Calculated properties

According to r2SCAN, Mg on Al's site at the Al core of the 90° Shockley partial in AlAs in F4̄3m (Burgers vector 1/6⟨112⟩, line along ⟨110⟩, glide plane (111), core structure: glide set, with the double-period reconstruction, one defect per 16.1 Å of line) has a nearest-neighbor distance of Mg at the dislocation core, charge state +1 of 2.53 Å, a q_Löwdin(Mg) at the dislocation core, defect charge q = +1 of 1.44 e, a lowest-energy site to core center distance (q = +1) of 2.9 Å and an excess Voronoi volume of its most stable site in the clean dislocation core, for charge state +1 of 5.0 %.

At the r2SCAN level, Mg on In's site at the P core of the 90° Shockley partial in InP in F4̄3m (Burgers vector 1/6⟨112⟩, line along ⟨110⟩, glide plane (111), core structure: glide set, with the double-period reconstruction, one defect per 16.7 Å of line) shows a nearest-neighbor distance of Mg at the dislocation core, charge state -1 of 2.53 Å, a q_Löwdin(Mg) at the dislocation core, defect charge q = -1 of 1.43 e, a lowest-energy site to core center distance (q = -1) of 1.1 Å and an excess Voronoi volume of its most stable site in the clean dislocation core, for charge state -1 of 4.4 %.